Computed values

antipolar orthorhombic Pbca HfO2 with an erbium cation fraction of 12.5% and a compensating oxygen-vacancy concentration of 3.12% of O sites, zero pressure, one Hf28Er4O62 SQS by r²SCAN+rVV10 => mean Bader charge of Er 2.21 e, mean Bader charge of Hf 2.72 e, mean Bader charge of O -1.37 e
Hf0.5Zr0.5O2:Er (6.25 cat%) in the monoclinic P21/c phase with compensating V_O on 1.56% of sites, in-plane cell vectors of the polar phase's (001) plane scaled by +2% biaxial strain, own orientation of lowest energy, one special quasi-random Hf15Zr15Er2O63 cell by r²SCAN+rVV10 => mean Bader charge of Er 2.21 e, mean Bader charge of Hf 2.72 e, mean Bader charge of Zr 2.68 e, mean Bader charge of O -1.36 e
vacancy-compensated Er-doped Pca2₁ HfO2, Er on 6.25% of cation sites and vacancies on 1.56% of O sites, (111) film, 0% biaxial strain, one Hf30Er2O63 SQS by r²SCAN+rVV10 => mean Bader charge of Er 2.20 e, mean Bader charge of Hf 2.73 e, mean Bader charge of O -1.37 e